Calculated properties

BaC2O4 (space group P-1) by DFT (r2SCAN) => mean Bader basin volume (Ba) 23.9 Å³, mean Bader basin volume (C) 5.0 Å³, mean Bader basin volume (O) 15.4 Å³
BaY4Ag5 (space group P4/mmm) by DFT (r2SCAN) => mean Bader basin volume (Ba) 28.7 Å³, mean Bader basin volume (Y) 17.3 Å³, mean Bader basin volume (Ag) 31.3 Å³
Os4Gd3Ge13 (space group Pm-3n) by DFT (r2SCAN) => mean Bader basin volume (Gd) 17.0 Å³, mean Bader basin volume (Os) 20.4 Å³, mean Bader basin volume (Ge) 18.4 Å³
ReLi5O6 (space group C2/m) by DFT (r2SCAN) => mean Bader basin volume (Li) 2.8 Å³, mean Bader basin volume (Re) 8.4 Å³, mean Bader basin volume (O) 13.3 Å³
Sn3Rh4As (space group Pm) by DFT (r2SCAN) => mean Bader basin volume (Rh) 18.1 Å³, mean Bader basin volume (Sn) 17.8 Å³, mean Bader basin volume (As) 16.8 Å³
Sn2BaO3 (space group C2/m) by r²SCAN+rVV10 => mean Bader basin volume (Ba) 24.9 Å³, mean Bader basin volume (Sn) 23.8 Å³, mean Bader basin volume (O) 15.0 Å³
KY(CN2)2 (space group Pbcn) by DFT (r2SCAN) => mean Bader basin volume (K) 20.7 Å³, mean Bader basin volume (Y) 13.3 Å³, mean Bader basin volume (C) 7.8 Å³, mean Bader basin volume (N) 19.9 Å³
Hf5Ru6Sn (space group Immm) by DFT (r2SCAN) => mean Bader basin volume (Hf) 12.6 Å³, mean Bader basin volume (Ru) 20.2 Å³, mean Bader basin volume (Sn) 17.1 Å³